NbW3 [Immm], at 6 GPa by HISS → mean density of states in a window of roughly ±0.2 eV centred on E_F 0.288 states/eV per atom, average v_F 9.153 10⁵ m/s
Ti₂Nb₂C₃ [R3m] by r²SCAN+rVV10+SOC → mean density of states in a window of roughly ±0.2 eV centred on E_F 0.427 states/eV per atom
Zn₄CuAg [C2/m] by DFT-LDA → mean density of states in a window of roughly ±0.2 eV centred on E_F 0.215 states/eV per atom
B₅N₃Sb₂ [Imm2] by HSE → mean density of states in a window of roughly ±0.2 eV centred on E_F 0.123 states/eV per atom
Co₂YSiSb [I4mm] by r²SCAN → mean density of states in a window of roughly ±0.2 eV centred on E_F 0.483 states/eV per atom, spin polarisation near the Fermi level 3.31 %, largest on-site spin moment 0.838 μB
Ga₂NiZr₆ [P6̄2m], at 6 GPa by optB88-vdW → mean density of states in a window of roughly ±0.2 eV centred on E_F 1.074 states/eV per atom
Cu₂Mo [I4/mmm], fixed NbCu₂ cell by HISS+SOC → mean density of states in a window of roughly ±0.2 eV centred on E_F 0.464 states/eV per atom, average v_F 5.625 10⁵ m/s
TiZrCN [R3m], on the lattice of HfZrCN by r²SCAN → mean density of states in a window of roughly ±0.2 eV centred on E_F 0.341 states/eV per atom, average v_F 6.032 10⁵ m/s, ħω_p (directional average) 5.626 eV, intraband plasma frequency ω_p (E ∥ ab) 5.710 eV, Drude plasma frequency for light polarized along c 5.455 eV, bulk resistivity × MFP, directional mean 10.37 10⁻¹⁶ Ω m²
LiRh₂Zr [P4/mmm] by r²SCAN → mean density of states in a window of roughly ±0.2 eV centred on E_F 0.434 states/eV per atom, average v_F 5.332 10⁵ m/s
SrCdZn [P4/nmm] by MS1 → mean density of states in a window of roughly ±0.2 eV centred on E_F 0.635 states/eV per atom
MoNiO₃ [R3̄], (0001)-plane biaxial strain: +2% by LDA (VWN) → mean density of states in a window of roughly ±0.2 eV centred on E_F 0.533 states/eV per atom, spin polarisation near the Fermi level -2.33 %, largest on-site spin moment 0.948 μB
V₄N [Cmmm] by HSE12s → mean density of states in a window of roughly ±0.2 eV centred on E_F 0.411 states/eV per atom
AlNiAgHf [P6₃mc] by GGA-PBEsol → mean density of states in a window of roughly ±0.2 eV centred on E_F 0.579 states/eV per atom, Voigt–Reuss–Hill shear modulus 64.67 GPa, VRH Young's modulus 169.3 GPa, elastic stiffness coefficient c11 236.0 GPa, elastic stiffness coefficient c12 118.0 GPa, elastic stiffness coefficient c13 93.75 GPa
ordered W₀.₅Mo₀.₅C [Pmm2] by HSE → mean density of states in a window of roughly ±0.2 eV centred on E_F 0.133 states/eV per atom
PtNiSi2 [Pmn21] by rSCAN → mean density of states in a window of roughly ±0.2 eV centred on E_F 0.273 states/eV per atom
HfTi₂N₃ [Immm], fixed Ti₂NbN₃ cell by GGA-PBEsol → mean density of states in a window of roughly ±0.2 eV centred on E_F 0.383 states/eV per atom, ħω_p (directional average) 7.360 eV, bulk resistivity × MFP, directional mean 7.008 10⁻¹⁶ Ω m²
CrMo4 [R-3m] by GGA-PBEsol → mean density of states in a window of roughly ±0.2 eV centred on E_F 0.676 states/eV per atom, Voigt–Reuss–Hill shear modulus 121.1 GPa, VRH Young's modulus 316.8 GPa, elastic stiffness coefficient c11 432.4 GPa, elastic stiffness coefficient c12 190.0 GPa, elastic stiffness coefficient c13 205.9 GPa
Al₃NiLa [I4̄m2] by AM05 → mean density of states in a window of roughly ±0.2 eV centred on E_F 0.587 states/eV per atom
ordered Mg₀.₆Hg₀.₄O [Immm] by revTPSS → mean density of states in a window of roughly ±0.2 eV centred on E_F 0.121 states/eV per atom
GaMnSi [I4/mmm], (001)-plane biaxial strain: +2% by BLYP → mean density of states in a window of roughly ±0.2 eV centred on E_F 0.604 states/eV per atom, strain energy per atom 7.803 meV per atom, mean in-plane normal stress in the tension-positive convention 4.336 GPa
EuMg₂As₂ [P3̄m1] by GGA-PBEsol (remark: doubtful) → mean density of states in a window of roughly ±0.2 eV centred on E_F 1.097 states/eV per atom
Pt₄Nb [I4/m] by GGA-PBEsol → mean density of states in a window of roughly ±0.2 eV centred on E_F 1.010 states/eV per atom, Voigt–Reuss–Hill shear modulus 105.3 GPa, VRH Young's modulus 280.8 GPa, elastic stiffness coefficient c11 401.3 GPa, elastic stiffness coefficient c12 205.8 GPa, elastic stiffness coefficient c13 229.0 GPa
Au₂RhSc [P4/mmm], +3% [110] uniaxial strain by MS2 → mean density of states in a window of roughly ±0.2 eV centred on E_F 0.140 states/eV per atom, strain energy per atom 5.268 meV per atom, tension-positive uniaxial stress 3.594 GPa
Heusler GaCo₂Hf, uniaxially strained by -3% along [111], zero transverse strain by AM05 → mean density of states in a window of roughly ±0.2 eV centred on E_F 0.577 states/eV per atom, average v_F 3.043 10⁵ m/s, spin polarisation near the Fermi level 31.18 %, largest on-site spin moment 0.476 μB, strain energy per atom 13.48 meV per atom, tension-positive uniaxial stress -11.43 GPa
InTa₃ [Pm3̄n], at 6 GPa by r²SCAN → mean density of states in a window of roughly ±0.2 eV centred on E_F 1.359 states/eV per atom
Al₃CuLa₃Ge₂ [P6̄2m] by GGA-PBEsol → mean density of states in a window of roughly ±0.2 eV centred on E_F 0.533 states/eV per atom, Voigt–Reuss–Hill shear modulus 38.53 GPa, VRH Young's modulus 98.79 GPa, elastic stiffness coefficient c11 99.39 GPa, elastic stiffness coefficient c12 58.51 GPa, elastic stiffness coefficient c13 57.69 GPa
SnAg [Pmma], fixed AgAl cell by LDA (VWN) → mean density of states in a window of roughly ±0.2 eV centred on E_F 0.307 states/eV per atom, average v_F 10.72 10⁵ m/s
RuWV₄ [Cmmm], (001)-plane biaxial strain: -1% by r²SCAN+D3(BJ) → mean density of states in a window of roughly ±0.2 eV centred on E_F 0.466 states/eV per atom, strain energy per atom 3.592 meV per atom, mean in-plane normal stress in the tension-positive convention -4.353 GPa
Ga₄NAs₃ [Amm2], fixed Al₄NAs₃ cell by r²SCAN-L → mean density of states in a window of roughly ±0.2 eV centred on E_F 0.112 states/eV per atom
Zn₄Ag₃Rh [P4/mmm] by r²SCAN → mean density of states in a window of roughly ±0.2 eV centred on E_F 0.251 states/eV per atom
AlCuAgIr [F4̄3m] by GGA-PBEsol → mean density of states in a window of roughly ±0.2 eV centred on E_F 0.355 states/eV per atom, average v_F 7.439 10⁵ m/s, Voigt–Reuss–Hill shear modulus 34.06 GPa, VRH Young's modulus 96.33 GPa, elastic stiffness coefficient c11 189.1 GPa, elastic stiffness coefficient c12 186.2 GPa
Zr3CoPtNiAl3 [P-6] by SCAN+rVV10 → mean density of states in a window of roughly ±0.2 eV centred on E_F 0.440 states/eV per atom